Calculated properties

ordered Mg<sub>0.5</sub>Zn<sub>0.5</sub>O (R-3m, no. 166) (+2% equibiaxial strain in (0001)) was studied in DFT-PBEsol, where its energy relative to the unstrained cell equals 7.963 meV/atom and its mean in-plane stress, positive in tension equals 6.706 GPa.
KLaNbRuO<sub>6</sub> (F-43m, no. 216) (under uniaxial strain of +3% in the [111] direction, other dimensions fixed) was studied in DFT-PBEsol, where its mean distance to the nearest neighbour equals 2.120 Å, its shortest distance from Nb to its first shell of neighbours equals 1.965 Å and its longest distance from Nb to its first shell of neighbours equals 2.001 Å.
Within DFT-PBEsol, NaKH<sub>2</sub>O<sub>2</sub> (Pm, no. 6) is found to have a volume of 13.2 Å³ per atom.
Within LAK, TiCrNb<sub>2</sub>N<sub>4</sub> (P3m1, no. 156) (external pressure of 2.5 GPa) is found to have a net moment of 0.28 μB per atom.
As measured, V (Im-3m) at ambient pressure has a band gap of 0 eV (a metal, no gap). Within DFT-PBE, bcc V (external pressure of 10 GPa) is found to have a theoretical band gap of 0.00 eV.
Hf<sub>3</sub>SnO<sub>8</sub> (I-42m, no. 121) was studied in MACE-MPA-0 (machine-learned potential), where its energy of formation equals -3.18 eV per atom.
Within optB86b-vdW, ScPb<sub>2</sub>TaO<sub>6</sub> (P4/mmm, no. 123) is found to have a theoretical smallest direct gap of 2.054 eV.
Within PBE+D3(BJ), CuAu-I ordered In<sub>0.5</sub>Ga<sub>0.5</sub>As (under uniaxial strain of +3% in the [110] direction, other dimensions fixed) is found to have a lowest optical phonon at the zone centre (negative if imaginary) of 60.37 cm⁻¹.